Computed values

Cd2O8STe (P-4m2), with the lattice vectors of Mg2TeSO8
functional: hybrid DFT (HSE06)
effective mass of electrons: 0.57 m_0

H2La2STe (P-3m1), [1-100] axis strained uniaxially by +2%
functional: hybrid DFT (HSE06)
effective mass of electrons: 0.31 m_0

HgIInTe (P3m1), -0.8% (0001) biaxial strain
functional: HSE06+D3
effective mass of electrons: 0.15 m_0

Cd5PbS3Se3 (P3m1), with the lattice vectors of Cd5HgS3Se3
functional: DFT (r2SCAN)
effective mass of electrons: 0.24 m_0

AsGa6P4Sb (C222)
functional: rSCAN
effective mass of electrons: 0.13 m_0

AsAu3Ba6Sb2 (C2/c)
functional: DFT (r2SCAN)
effective mass of electrons: 0.18 m_0

beta-NaFeO2-type zinc germanium dinitride, [001] axis strained by +2%, remaining dimensions unchanged
functional: DFT-PBEsol
effective mass of electrons: 0.17 m_0

La4O8Pt (Cmmm), pressure: 3 GPa
functional: DFT-PBEsol
effective mass of electrons: 0.57 m_0

C2H12In2N2 (P21/c)
functional: r²SCAN+D4+SOC
effective mass of electrons: 0.91 m_0

Al3Se2S (P3m1)
functional: DFT (LDA)
effective mass of electrons: 0.47 m_0

CoCuH6K2 (P-3m1)
functional: DFT (LDA)
effective mass of electrons: 0.80 m_0

ullmannite-type BiIrS
functional: hybrid DFT (HSE06)
effective mass of electrons: 1.05 m_0

C4H5IN2O (P-1)
functional: rVV10
remark: doubtful
effective mass of electrons: 1.36 m_0

K2Li2HfTe4 (C2/m)
functional: HISS
remark: doubtful
effective mass of electrons: 0.38 m_0

CBr3F3Ge (C2/m), on the lattice of CCl3F3Ge
functional: rVV10
effective mass of electrons: 1.34 m_0

Sr2PbO4 (strontium orthoplumbate) (I4/mmm)
functional: BEEF-vdW
effective mass of electrons: 0.42 m_0

AlNaSe2 (I-42d)
functional: MN15-L
effective mass of electrons: 0.26 m_0

CCl4 (Fdd2)
functional: rev-vdW-DF2
effective mass of electrons: 1.96 m_0

Al2CdMg2S6 (C2/m)
functional: DFT (r2SCAN)
effective mass of electrons: 0.37 m_0

As5B6Sb (Cm), +2% (001) biaxial strain
functional: GFN1-xTB (tight binding)
effective mass of electrons: 0.37 m_0

C5H4N2O3S2 (P-1), -3.6% biaxial strain in the (001) plane
functional: rVV10
effective mass of electrons: 2.60 m_0

ordered Ga0.5Al0.5Te0.125Se0.875 (P3m1), +1.5% biaxial strain in (0001), no Poisson relaxation
functional: rev-vdW-DF2
effective mass of electrons: 0.13 m_0

NbO4Tl3 (I-42m)
functional: BEEF-vdW
effective mass of electrons: 0.91 m_0

BaHISe (P63mc), with the lattice vectors of BaHSI
functional: MS-B86bl
effective mass of electrons: 0.81 m_0

Ag2HfS2Se (C2/m)
functional: DFT-PBEsol
remark: doubtful
effective mass of electrons: 0.39 m_0

Mg6Te5Se (C2/m), +1.2% shear strain between [001] and [010]
functional: DFT-PBEsol
remark: doubtful
effective mass of electrons: 0.22 m_0

chalcopyrite copper thiogallate, [110] axis strained uniaxially by -3%
functional: PBEsol+D3
effective mass of electrons: 0.13 m_0
observed: unstrained CuGaS2 (I-42d): electron mass = 0.13 m_e (phase-shift-difference)

ordered Cd2Mg0.5Hg0.5BeTe4 (Imm2)
functional: DFT-PBEsol
effective mass of electrons: 0.09 m_0

AgVO3 (R-3)
functional: DFT (LDA)
effective mass of electrons: 2.26 m_0

M'-lutetium orthotantalate (P2/c), +1% (100) biaxial strain
functional: BEEF-vdW
effective mass of electrons: 2.16 m_0

Hg2MgS3 (Cc)
functional: revTPSS
effective mass of electrons: 0.12 m_0

Cs2MnBr4 (cesium tetrabromomanganate) (I4/mmm)
functional: DFT-PBEsol
remark: not the ground state; doubtful
effective mass of electrons: 1.14 m_0